DFT results

Zr$_{3}$O$_{3}$N$_{2}$ in P-1, #2 was studied in GGA-PBEsol, where its bulk modulus equals 169 GPa.

Ir$_{2}$Pt$_{2}$Cu in P-3m1, #164 was studied in r2SCAN meta-GGA, where its bulk modulus equals 281 GPa.